| formula | functional | remark | E(substitutional Pd) − E(most stable Pd state there) [eV] | energy of the Pd–vacancy complex on Au sites above the most stable Pd configuration there [eV] | excess energy of interstitial or interstitialcy Pd over the most favorable Pd state there [eV] |
|---|---|---|---|---|---|
| Pd solute diffusion along the fcc-Au Σ7 (321)/[-111] symmetric tilt GB | PBEsol | the same calculation in r2SCAN missed its lab check | 0.00 | 0.37 | 0.73 |